First-principles data

crystal	symmetry	system	theory	remark	result
HgAsP	Pbcm	2 + 2 superlattice	DFT-PBEsol	-	density 7.694 g/cm^3; average nearest-neighbour interatomic distance 2.625 angstrom; unit cell dimension a 6.886 angstrom; b-axis length 5.880 angstrom; average distance between P and its 3 nearest neighbours 2.290 angstrom; average distance between As and its 3 nearest neighbours 2.467 angstrom
cubic Laves phase Al2Gd	-	-	PBEsol+SOC	-	calculated bandgap 0.00 eV
monoclinic GaAlSc2N4	Pm, No. 6	3:3 superlattice	HSE06+BSE	-	optical reflectance for 589 nm light 18.21 %; n at 589 nm 2.489
L10 PtCo	P4/mmm, No. 123	-	mBEEF	-	ΔH_f -0.22 eV per atom
orthorhombic SnCuCo2	Amm2, No. 38	-	vdW-DF-cx	-	net spin moment 0.27 μB/atom
tetragonal CuRh2W	I4/mmm, No. 139	-	DFT (r2SCAN)	-	atomic volume 13.7 Å³/atom
trigonal CuNiLaNaAs2	P3m1, No. 156	1:1 superlattice	PBEsol+DMFT	-	highest long-lived on-site d-electron moment in the paramagnetic (PM) phase 0.236 μ_B; largest equal-time local magnetic moment of any d shell 1.005 μ_B; effective mass enhancement 1.505
monoclinic Zn2AuCdY4	P2/m, No. 10	2:2 superlattice	DFT (r2SCAN)	-	atomic volume 23.6 Å³/atom
orthorhombic Ag3Ti	Pmmn, No. 59	-	MS0	-	calculated bandgap 0.00 eV
orthorhombic PdCo4	Immm, No. 71	-	MACE-MPA-0 (machine-learned potential)	-	arithmetic mean of the Voigt and Reuss shear moduli 90.81 GPa; Young's modulus (Voigt–Reuss–Hill average) 233.5 GPa; maximum zone-centre vibrational frequency of the computational cell 228.7 cm^-1; Poisson's ratio (Hill) 0.286; longitudinal wave velocity of the polycrystalline aggregate 5.648 km s⁻¹; transverse elastic wave velocity in the polycrystal 3.094 km s⁻¹
trigonal VSeS	P-3m1, No. 164	4:4 superlattice	vdW-DF-cx	-	density of states N(E) averaged over approximately E_F ± 0.4 eV 0.609 states/eV per atom; near-E_F spin polarization 6.79 %; largest local spin magnetic moment μ_spin 0.607 μ_B
tetragonal MnRb2Cl4	I4/mmm, No. 139	-	hybrid DFT (HSE06)	not the ground state	net spin moment 0.71 μB/atom